compound & system & method & remark & result \\
\hline
Si–O bond cleavage in SiF3-OSi(OSiH3)3 (a cluster model of SiO2) by H3PO4 in aqueous solution & explicit solvation by 3 further H2O, 1 mol dm⁻³ etchant, by an associative mechanism & LC-ωPBE-D3(BJ)/SMD//B3LYP-D4 & this method missed its lab check; in ωB97M-V/SMD it lies below a neighboring minimum, so is no barrier from that side & first transition-state free energy referenced to the reactants at infinite separation (silicon–oxygen bond formation, 25 °C) 19.7 kJ/mol; free energy of the hydrogen-transfer transition state TS2 with respect to the isolated reactants at 25 °C 29.2 kJ/mol \\
Si–O bond cleavage in Si(OSiH3)F2-OSiH3 (a cluster model of SiO2) by HF in aqueous solution & 1 further explicit water, etchant at 1 mol/L, associative path & ωB97M-V/SMD//B3LYP-D4 & this method missed its lab check; in ωB97M-V/SMD it lies below a neighboring minimum, so is no barrier from that side & G(TS1) − G(separated reactants) for Si–F bond formation with H transfer at 25 °C 44.8 kJ/mol \\